DFT results

PBEsol predicts that Ca₃PSb (Pmm2) has a D_calc of 2.692 g/cm3, an average nearest-neighbour interatomic distance of 2.901 angstrom, an a-axis lattice constant of 4.564 angstrom, a length of lattice vector b of 5.253 angstrom, a c of 7.022 angstrom and an average distance from the Sb site to its 6 nearest neighbors of 3.169 angstrom. PET-OMAD-S+D3(BJ) (machine-learned potential) predicts that BaBrI (F-43m) (at 4 GPa) has an atomic volume of 35.3 Å³ per atom. SevenNet-0 (machine-learned potential) predicts that SnGeC₁₄ (Amm2) has a G_VRH of 201.9 GPa, a Hill-averaged Young's modulus of 503.5 GPa, a VRH Poisson's ratio of 0.247, a longitudinal sound speed in the polycrystalline material of 10.66 km/s, a vt (polycrystal) of 6.183 km/s and a Debye temperature derived from elastic moduli of 1065 K. PBEsol gives InAl₂Bi₃ (P3m1) a D_calc of 6.492 g/cm3, an average nearest-neighbour interatomic distance of 2.772 angstrom, an a-axis lattice constant of 4.579 angstrom, a c of 11.21 angstrom and an average distance from the Bi site to its 4 nearest neighbors of 2.805 angstrom. PBEsol predicts that Hf₂GeSiO₈ (Cmm2) (+1.8% shear strain between [001] and [100]) has a calculated VBM–CBM gap of 2.76 eV. GFN1-xTB (tight binding) predicts that WMoSe4 (Pmma) (+1% biaxial strain in the (100) plane) has an atomic volume of 19.7 Å³ per atom. AM05 gives TiTaSi₄ (F222) (+1.5% uniaxial strain along [100]) an average DOS within approximately ±0.2 eV of the Fermi level of 0.253 states/eV per atom. LDA predicts that AlB₂P₃ (P-6m2) has an atomic volume of 15.3 Å³ per atom.